crystal, space group, system, theory, quadrupole coupling eQVzz/h of ¹¹⁵In [MHz], net spin on the atom (in its Voronoi cell) [electrons]
c-indium sesquioxide, -, "Mo-N pair (Mo_In–N_O), charge +1, spin 1/2, on the In site with 6 O at a mean 2.19 Å, about C1 symmetry, nucleus: In with 6 O at 2.12 to 2.27 Å, 3.4 Å from the atom with the most spin", DD-PBE0 on HSE06 geometries, 104, 0.009
indium gallium zinc oxide, P2/m, "Rh replacing Ga, Ga and Zn ordered in rows, charge 0, spin 1, about Cs symmetry, nucleus: In with 6 O at 2.16 to 2.24 Å, 3.67 Å from the atom with the most spin", DD-PBE0 on HSE06 geometries, 196, 0.000